| Formula | Space group | Case | Method | Remark | Result |
|---|---|---|---|---|---|
| ordered Ga0.5Al0.5Te | P-6m2 | holes | r2SCAN + SOC | The undoped crystal's own electrons and holes change the coefficient by 10 μV/K or more up to 10¹⁸ per cm³ at 900 K, and the second set's often at heavier doping and lower temperature too. Those values hang on the gap, and on giving electrons and holes the same relaxation time. r2SCAN usually makes a gap too narrow. HSE06 gives these bands a gap of 1.10 eV | (S²σ/τ)_max at T = 900 K 16 ×10¹⁰ W/(m K² s) |
| CdO (cadmium oxide) | P3m1 | conduction-band electrons | r2SCAN + SOC | The undoped crystal's own electrons and holes change the coefficient by 10 μV/K or more up to 10¹⁸ per cm³ at 300 K, up to 10¹⁸ at 600 K and up to 10¹⁹ at 900 K, and the second set's often at heavier doping and lower temperature too. Those values hang on the gap, and on giving electrons and holes the same relaxation time. r2SCAN usually makes a gap too narrow. HSE06 gives these bands a gap of 1.04 eV | maximum PF/τ at 900 K with a Seebeck coefficient of at least 100 μV/K in magnitude 5.0 ×10¹⁰ W/(m K² s) |
| Bi6GeSe10 | R-3m | conduction-band electrons | r2SCAN + SOC | The undoped crystal's own electrons and holes change the coefficient by 10 μV/K or more up to 10¹⁸ per cm³ at 300 K, up to 10¹⁹ at 600 K and up to 10¹⁹ at 900 K, and the second set's often at heavier doping and lower temperature too. Those values hang on the gap, and on giving electrons and holes the same relaxation time. r2SCAN usually makes a gap too narrow. HSE06 gives these bands a gap of 0.18 eV | (S²σ/τ)_max at T = 300 K 1.5 ×10¹⁰ W/(m K² s); (S²σ/τ)_max at T = 600 K 5.2 ×10¹⁰ W/(m K² s) |
| Cd5TeSe4 | P3m1 | electrons | HSE06 + SOC | - | (S²σ/τ)_max at T = 300 K 1.3 ×10¹⁰ W/(m K² s); (S²σ/τ)_max at T = 600 K 2.9 ×10¹⁰ W/(m K² s); (S²σ/τ)_max at T = 900 K 5.1 ×10¹⁰ W/(m K² s) |
| FeS6Ta2 | Cm | conduction-band electrons | HSE06 + SOC | - | (S²σ/τ)_max at T = 300 K 34 ×10¹⁰ W/(m K² s); (S²σ/τ)_max at T = 600 K 61 ×10¹⁰ W/(m K² s); (S²σ/τ)_max at T = 900 K 75 ×10¹⁰ W/(m K² s) |
| Mg3O7Sn2 | Cmc2_1 | holes | HSE06 + SOC | The holes are so heavy that they may hop rather than move in bands, which the calculation assumes | (S²σ/τ)_max at T = 300 K 19 ×10¹⁰ W/(m K² s); (S²σ/τ)_max at T = 900 K 20 ×10¹⁰ W/(m K² s) |
| ordered Ba0.8Sr0.2SnO3 | P4/mmm | conduction-band electrons | r2SCAN + SOC | - | (S²σ/τ)_max at T = 300 K 1.9 ×10¹⁰ W/(m K² s); (S²σ/τ)_max at T = 600 K 4.9 ×10¹⁰ W/(m K² s); (S²σ/τ)_max at T = 900 K 8.0 ×10¹⁰ W/(m K² s) |
| La2Ti2O5Se2 | C2/m | electrons | r2SCAN + SOC | The undoped crystal's own electrons and holes change the coefficient by 10 μV/K or more up to 10¹⁹ per cm³ at 900 K, and the second set's often at heavier doping and lower temperature too. Those values hang on the gap, and on giving electrons and holes the same relaxation time. r2SCAN usually makes a gap too narrow. HSE06 gives these bands a gap of 1.50 eV | (S²σ/τ)_max at T = 600 K 16 ×10¹⁰ W/(m K² s) |